Compound; Space group; Method; Remark; Result
tetragonal Ir1 Rh2 V1; #123; DFT-r2SCAN; -; E_f -0.46 eV per atom
trigonal Cu1 Li6 N3 Ni2; #162; DFT-r2SCAN; the magnetic order is undecided; "highest magnetic moment on any atom 0.16 μB; magnetization 0.04 T; magnitude of the spin polarisation of the Fermi-level density of states 11 %; min(E_non-FM) − E_FM 0.0 meV per magnetic atom"
orthorhombic Be1 Cl4 Yb1; #52; DFT-HSE06; -; theoretical bandgap 4.20 eV
trigonal Cr1 Ga1 Mo1 Te4; #156; r2SCAN+rVV10; -; volume 26.1 Å³ per atom